Simulation summary

r²SCAN predicts that interstitial C paired with interstitial N in Ru (P6_3/mmc) (96-site supercell, pair separation 3.53 Å, 1 common host neighbor, C coordinated by 6 Ru and N by 6 Ru) has a change in the relaxation volume on pairing of 0.2 Å³, a largest displacement of a host atom of 0.15 Å, a Bader charge of C of -0.84 e, a shortest C-Ru distance of 1.97 Å, a Bader charge of N of -1.09 e and a shortest N-Ru distance of 1.99 Å.